## Ca2HfPbO6 (P21/c), (010) surface, 8.7 Å film
r²SCAN results
ionization energy: 6.45 eV

## CdZn2S2Te (P3m1), (11-20) surface, 10.2 Å film
SG4 results
ionization energy: 5.23 eV

## Cs2UBr6 (Fm-3m), (111) surface, 19.1 Å film
PBEsol+SOC results
ionization energy: 4.16 eV

## ordered Hf0.75Ti0.25S0.75Se1.25 (No. 6), atomically thin sheet, 2L
HSE06+D3(BJ) results
ionization energy: 6.13 eV

## (010) InSrClBr2 surface (No. 11), film 7.1 angstroms in thickness
TASK results
ionization energy: 6.00 eV

## TiSnSe4 (P2/c), sheet, 1 layer
MGGAC results
ionization energy: 6.52 eV

## CdGaNO (Pca21), (100) surface, 11.6 Å film
HISS results
ionization energy: 6.32 eV

## BaBePH (P3m1), (11-20) surface, 9.9 Å film
r²SCAN results
ionization energy: 3.69 eV

## HfZr2S6 (R-3), sheet, 1 layer
r2SCAN+D3(BJ) results
ionization energy: 6.76 eV

## (100) MnCaCsCl6 surface (No. 5), film 13.8 angstroms in thickness
HSE results
ionization energy: 7.92 eV

## Sn3S5Se (No. 157), atomically thin sheet, layer count 1
DFT-LDA results
remark: doubtful
ionization energy: 6.65 eV

## ReTe2 (P-1), sheet, 1 layer
HSE12 results
ionization energy: 5.18 eV

## (001) AmI2 surface (No. 14), film 15.2 angstroms in thickness
r²SCAN results
ionization energy: 3.52 eV

## SiTe (No. 36), atomically thin sheet, layer count 1
optPBE-vdW results
ionization energy: 4.62 eV

## BeHg2Te3 (Cmc21), (100) surface, 6.5 Å film
GAM results
ionization energy: 5.03 eV

## (001) tetragonal WBaO4 surface, film 9.4 angstroms in thickness
GGA-PBEsol results
ionization energy: 7.00 eV